GaAs/In0.375Al0.0625Ga0.5625P interface grown on GaAs(001) by HSE06 + SOC => conduction band discontinuity ΔEc (positive if higher in In0.375Al0.0625Ga0.5625P) 0.290 eV, valence band discontinuity ΔEv (positive if higher in GaAs) 0.455 eV, calculated energy gap of GaAs 1.304 eV, calculated energy gap of In0.375Al0.0625Ga0.5625P 2.049 eV
In0.3125Ga0.6875As0.5625Sb0.4375/Al0.9375Ga0.0625Sb interface grown on Al0.9375Ga0.0625Sb(110) by HSE06 + SOC (remark: a layer has next to no gap) => conduction band discontinuity ΔEc (positive if higher in Al0.9375Ga0.0625Sb) 1.289 eV, valence band discontinuity ΔEv (positive if higher in In0.3125Ga0.6875As0.5625Sb0.4375) 0.231 eV, calculated energy gap of In0.3125Ga0.6875As0.5625Sb0.4375 -0.020 eV, calculated energy gap of Al0.9375Ga0.0625Sb 1.500 eV
In0.25Al0.75Sb/In0.625Al0.375Sb interface grown on In0.6875Ga0.3125Sb(001) by HSE06 + SOC => conduction band discontinuity ΔEc (positive if higher in In0.625Al0.375Sb) -0.370 eV, valence band discontinuity ΔEv (positive if higher in In0.25Al0.75Sb) -0.065 eV, calculated energy gap of In0.25Al0.75Sb 1.187 eV, calculated energy gap of In0.625Al0.375Sb 0.751 eV
Ge0.9375Sn0.0625/GaAs interface grown on GaAs(110) by HSE06 + SOC (remark: this method failed a lab check: barrier for electrons) => conduction band discontinuity ΔEc (positive if higher in GaAs) 0.096 eV
β-Al0.25Ga1.75O3/β-Ga2O3 interface grown on β-In0.25Ga1.75O3(001) by a dielectric-dependent hybrid + SOC => conduction band discontinuity ΔEc (positive if higher in β-Ga2O3) -0.169 eV, calculated energy gap of β-Al0.25Ga1.75O3 4.956 eV, calculated energy gap of β-Ga2O3 4.800 eV
PbHf0.25Ti0.75O3/BaTiO3 interface grown on BaTiO3(001) by a dielectric-dependent hybrid + SOC (remark: this method failed a lab check: barrier for electrons) => conduction band discontinuity ΔEc (positive if higher in BaTiO3) -0.024 eV
GaP0.8125Sb0.1875/In0.0625Ga0.9375As interface grown on GaAs(001) by HSE06 + SOC => conduction band discontinuity ΔEc (positive if higher in In0.0625Ga0.9375As) -0.247 eV, valence band discontinuity ΔEv (positive if higher in GaP0.8125Sb0.1875) -0.025 eV, calculated energy gap of GaP0.8125Sb0.1875 1.463 eV, calculated energy gap of In0.0625Ga0.9375As 1.191 eV
Sr0.5Pb0.5HfO3/SrHf0.25Ti0.75O3 interface grown on LaAl0.25Sc0.75O3(001) by a dielectric-dependent hybrid + SOC (remark: this method failed a lab check: barrier for electrons) => conduction band discontinuity ΔEc (positive if higher in SrHf0.25Ti0.75O3) -0.878 eV